Simulation summary

| Crystal | Space group | Case | Functional | Remark | Result |
|---|---|---|---|---|---|
| cubic RuTi | Pm-3m | oxygen trapped by the ruthenium vacancy, O adjacent to 1 Ru and 4 Ti | DFT (r2SCAN) | not checked against measurements | interstitial O–vacancy binding energy without zero-point correction (positive = attractive) 2.54 eV; interstitial O–vacancy binding energy including zero-point energy (positive = attractive) 2.54 eV |
| trigonal V2N | P-31m | oxygen trapped by the nitrogen vacancy, most stable of the nonequivalent N vacancy sites, O neighboring 6 V | DFT (r2SCAN) | not checked against measurements; includes the vacancy's move to another kind of site | interstitial O–vacancy binding energy without zero-point correction (positive = attractive) 2.08 eV; interstitial O–vacancy binding energy including zero-point energy (positive = attractive) 2.08 eV |
| cubic CoSi2 | Fm-3m | oxygen trapped by the silicon vacancy, O adjacent to 1 Si and 2 Co | RPBE on rescaled r²SCAN geometries | not checked against measurements | interstitial O–vacancy binding energy without zero-point correction (positive = attractive) 0.48 eV; zero-point-corrected vacancy binding energy E_bind of interstitial O (ZPE from r2SCAN, positive when binding is favorable) 0.47 eV |
| Ti2AlN | P63/mmc | O trapped at a vacancy of Al, O next to 3 Ti | RPBE on rescaled r²SCAN geometries | not checked against measurements | interstitial O–vacancy binding energy without zero-point correction (positive = attractive) 0.75 eV; zero-point-corrected vacancy binding energy E_bind of interstitial O (ZPE from r2SCAN, positive when binding is favorable) 0.76 eV |
| cubic NiSi2 | Fm-3m | oxygen trapped by the silicon vacancy, O adjacent to 1 Si and 2 Ni | r²SCAN+rVV10 on rescaled r²SCAN geometries | not checked against measurements | interstitial O–vacancy binding energy without zero-point correction (positive = attractive) 0.27 eV; zero-point-corrected vacancy binding energy E_bind of interstitial O (ZPE from r2SCAN, positive when binding is favorable) 0.30 eV |